{"compound": "wurtzite ZnO", "space_group": "P6_3mc", "method": "r2SCAN+rVV10", "computed band-gap energy [eV]": 1.19, "measured": "band gap 3.3 eV (hexagonal)"}
{"compound": "Rb4Sr4BiV3O16", "space_group": "P1", "method": "DFT (r2SCAN)", "computed band-gap energy [eV]": 2.53}
{"compound": "copper aluminum telluride CuAl5Te8", "space_group": "Pm", "system": "spin polarisation off", "method": "r2SCAN+rVV10", "computed band-gap energy [eV]": 1.13}
{"compound": "magnesium zinc oxide MgZn5O6", "space_group": "Cm", "method": "hybrid DFT (HSE06)", "computed band-gap energy [eV]": 2.81}